Simulation summary

amorphous 2:1:1 indium-gallium-zinc oxide, Ga atom (bonded to 5 O; 3.81 Å from the defect) at an O vacancy holding one H (charge -1; as H on metal; the missing O was bonded to 1 In, 1 Ga and 1 Zn; nearest metals In at 2.2 Å, In at 2.6 Å, Ga at 3.3 Å, Zn at 3.6 Å and Ga at 3.8 Å) by LAK on r2SCAN geometries (remark: such values missed their lab check; a learned potential made the glass; it may ionize in a larger cell; metals trap two of the electrons, and in HSE06 such forms are almost never as stable as charge +1; includes a lasting rearrangement of the glass) → ⁷¹Ga quadrupolar coupling constant C_Q 12.4 MHz
InGaZnO4 quenched into the amorphous state at 270 K ps⁻¹, Ga atom (bonded to 4 O; 3.58 Å from the defect) at an O vacancy holding one H (charge +1; as H on metal; the missing O was bonded to 1 In, 1 Ga and 1 Zn; nearest metals Ga at 2.0 Å, In at 2.1 Å, Zn at 2.7 Å, In at 3.1 Å and Ga at 3.4 Å) by r²SCAN (remark: such values missed their lab check; a learned potential made the glass) → ⁷¹Ga quadrupolar coupling constant C_Q 11.9 MHz, electric-field-gradient (EFG) asymmetry η 0.70
amorphous 1:1:4 indium-gallium-zinc oxide, Ga atom (bonded to 4 O; 2.66 Å from the defect) at interstitial H (charge -1; as a hydroxyl; nearest metals Zn at 2.4 Å, Zn at 2.6 Å, Zn at 2.6 Å, Ga at 2.7 Å and In at 2.7 Å) by LAK on r2SCAN geometries (remark: such values missed their lab check; a learned potential made the glass; the structure isn't a minimum in HSE06; it may ionize in a larger cell; metals trap two of the electrons, and in HSE06 such forms are almost never as stable as charge +1; the sign means little, as η is near 1) → ⁷¹Ga quadrupolar coupling constant C_Q -11.0 MHz
amorphous In-Ga-Zn oxide (In:Ga:Zn = 1:3:2), Ga atom (bonded to 4 O; 2.95 Å from the defect) at an O vacancy holding one H (charge +1; as H on metal; the missing O was bonded to 2 Ga and 1 Zn; nearest metals Ga at 1.7 Å, Zn at 1.9 Å, Ga at 2.1 Å, Ga at 2.9 Å and In at 3.5 Å) by r²SCAN (remark: such values missed their lab check; a learned potential made the glass) → ⁷¹Ga quadrupolar coupling constant C_Q 10.8 MHz, electric-field-gradient (EFG) asymmetry η 0.57
a-GaZnO (Ga:Zn = 2:1), Ga atom (bonded to 4 O; 3.65 Å from the defect) at an O vacancy (charge 0; the missing O was bonded to 2 Ga and 1 Zn; nearest metals Ga at 1.5 Å, Ga at 1.7 Å, Zn at 2.2 Å, Ga at 3.2 Å and Ga at 3.3 Å) by LAK on r2SCAN geometries (remark: such values missed their lab check; a learned potential made the glass) → ⁷¹Ga quadrupolar coupling constant C_Q 17.2 MHz
amorphous In-Ga-Zn oxide (In:Ga:Zn = 1:3:6), Ga atom (bonded to 4 O; to 5 O without the defect; 2.31 Å from the defect) at an O vacancy holding one H (charge +1; as H on metal; the missing O was bonded to 2 Ga and 1 Zn; nearest metals Ga at 1.8 Å, Zn at 2.3 Å, Ga at 2.3 Å, Zn at 3.1 Å and Ga at 3.1 Å) by r²SCAN (remark: such values missed their lab check; a learned potential made the glass) → ⁷¹Ga quadrupolar coupling constant C_Q 23.0 MHz, electric-field-gradient (EFG) asymmetry η 0.85
a-GaZnO (Ga:Zn = 5:1), Ga atom (bonded to 4 O; 3.91 Å from the defect) at an O vacancy holding one H (charge -1; as H on metal; the missing O was bonded to 3 Ga; nearest metals Ga at 1.5 Å, Ga at 1.7 Å, Ga at 2.1 Å, Ga at 3.2 Å and Ga at 3.4 Å) by HSE06 on r2SCAN geometries (remark: such values missed their lab check; a learned potential made the glass; metals trap two of the electrons, and in HSE06 such forms are almost never as stable as charge +1) → ⁷¹Ga quadrupolar coupling constant C_Q -6.9 MHz
amorphous 1:2:1 indium-gallium-zinc oxide, Ga atom (bonded to 4 O; 3.67 Å from the defect) at an O vacancy (charge 0; the missing O was bonded to 2 Ga and 1 Zn; nearest metals Zn at 1.6 Å, Ga at 1.6 Å, Ga at 1.6 Å, Ga at 3.1 Å and Ga at 3.3 Å) by r²SCAN (remark: such values missed their lab check; a learned potential made the glass; the sign means little, as η is near 1) → ⁷¹Ga quadrupolar coupling constant C_Q 21.5 MHz, electric-field-gradient (EFG) asymmetry η 0.90